Calculated properties

Crystal; Space group; Case; Method; Remark; Result
Ti4RuGe; C2/m, monoclinic; -; r²SCAN; the magnetic order is undecided; net spin moment 0.1 μB/atom
SrCoPd; P4mm, tetragonal; -; r²SCAN; -; calculated electronic band gap 0.0 eV
AgSn2Bi3; R3m, rhombohedral; -; r2SCAN+rVV10; -; net spin moment 0.0 μB/atom
CuGaO2 (copper gallium oxide); Pna21, orthorhombic; -; r²SCAN; -; enthalpy of formation -1.3 eV atom⁻¹
CuSn2O3; P21/c, monoclinic; -; r2SCAN+rVV10; -; volume 14 Å³ per atom
(NH4)3Ta3Cl10; R-3m, rhombohedral; (0001) face; r²SCAN; -; γ_surf 0.1 J m-2
CaZn2O3; Amm2, orthorhombic; -; r²SCAN; -; net spin moment 0.0 μB/atom
olivine-type lithium nickel phosphate; -; -; HSE; -; net spin moment 0.0 μB/atom
Nb2VS4; Pmmn; -; r2SCAN+rVV10; -; enthalpy of formation -1.4 eV atom⁻¹
TiSeF8; P-1, triclinic; ISPIN = 1; r2SCAN+rVV10; -; enthalpy of formation -2.7 eV atom⁻¹
Li3GeS2; R-3m, rhombohedral; -; r²SCAN; -; energy relative to competing phases 34 meV/atom
CuInSn2SiN4; R3m, rhombohedral; -; r2SCAN+rVV10; -; volume 16 Å³ per atom
RaSnWO6; P21/m; -; r²SCAN; -; net spin moment 0.0 μB/atom
Mn2IrPtAlSi; P21/m, monoclinic; (101) face; r²SCAN; perhaps lowered by a distortion; γ_surf 1.6 J m-2
Rb6Ti7Te14; P-3, trigonal; -; r²SCAN; the magnetic order is undecided; net spin moment 0.2 μB/atom
NbP2Se6; P1, triclinic; -; r2SCAN+rVV10; -; net spin moment 0.1 μB/atom